At the DFT (r2SCAN) level, MgPdSi2 (P21/m) shows a colour parameter L* of 75, a redness (a*) of -1, a CIE 1976 b* coordinate of 0.00 and a C*_ab of 1.
According to hybrid DFT (HSE06), CoIrF6 (cobalt iridium fluoride) (R-3) has a calculated band gap of 1.92 eV.
At the DFT (r2SCAN) level, Sr2IrPt3Sb4 (strontium iridium platinum antimonide) (P-4m2) shows an enthalpy of formation of -0.75 eV/atom.
According to DFT (r2SCAN), Ag2Ta2P6O21 (P6_3/m) has a silver 4d occupation number per atom of 9.9, an occupied Ag 4d band center relative to the valence band maximum of -0.59 eV, a tantalum 5d occupation number per atom of 2.2, an occupied Ta 5d band center relative to the valence band maximum of -6.70 eV, a phosphorus 3p occupation number per atom of 1.0 and an occupied P 3p band center relative to the valence band maximum of -6.96 eV.
At the r2SCAN+rVV10 level, ThCs2Br5Cl (I4mm) shows a m_e* (DOS) of 18 m0, a conduction-band effective DOS at 300 K of 2e+21 per cm³, a CB1–CB2 separation of 0.18 eV, a m_h* of 1.9 m0, a m_dh* of 3.9 m0 and a N_v at 300 K of 1.9e+20 per cm³.
According to DFT (r2SCAN), ZrInCuSeS2 (Cmcm) has an E_hull of 82 meV per atom, a cohesive energy of 4.45 eV/atom and a crystal density of 5.11 g/cc.
At the DFT (r2SCAN) level, Pu2N2F (C2/m) shows a m(Pu) of 3.95 Bohr magnetons, a m(N) of -0.20 Bohr magnetons and a m(F) of 0.03 Bohr magnetons.
At the DFT (r2SCAN) level, ScVB4 (scandium vanadium boride) (P6/mmm) shows a V/N of 8.8 Å³ per atom.
At the DFT (r2SCAN) level, Pb2BiVO6 (lead bismuth vanadium oxide) (Pnma) shows a lead 6s occupation number per atom of 1.8, an occupied Pb 6s band center relative to the valence band maximum of -5.38 eV, a lead 6p occupation number per atom of 1.0, an occupied Pb 6p band center relative to the valence band maximum of -2.75 eV, a bismuth 6s occupation number per atom of 1.8 and an occupied Bi 6s band center relative to the valence band maximum of -8.12 eV.
At the DFT (r2SCAN) level, KLaMo2O8 (potassium lanthanum molybdenum oxide) (P-3m1) shows a potassium 3p occupation number per atom of 6.0, an occupied K 3p band center relative to the valence band maximum of -10.74 eV, a lanthanum 5d occupation number per atom of 1.0, an occupied La 5d band center relative to the valence band maximum of -2.25 eV, a lanthanum 4f occupation number per atom of 0.2 and an occupied La 4f band center relative to the valence band maximum of -1.28 eV.
According to r2SCAN+U, Ca2TaMoO6 (P21/m) has an elastic tensor component C46 of 0.2 GPa.
According to hybrid DFT (HSE06), Ga3PSe3 (Pmn2_1) has a calculated band gap of 1.66 eV.
According to DFT (r2SCAN), Cu5Au (Amm2) has an ε″ (interband, 3 eV) of 7.5 and an ε″ (interband, 5 eV) of 5.3.
At the DFT (r2SCAN) level, Li8Bi2PdO10 (lithium bismuth palladium oxide) (C2/m) shows an elastic tensor component C46 of -3.8 GPa.
According to DFT (r2SCAN), intermetallic Cu3Au7Al2 (P-1) has an enthalpy of formation of -0.14 eV/atom.
At the r2SCAN + spin-orbit coupling level, NbNa5S4Cl2 (Amm2) shows a spin splitting ΔE_VB of 0.00 meV and a conduction-band spin splitting Δ_c of 0.00 meV.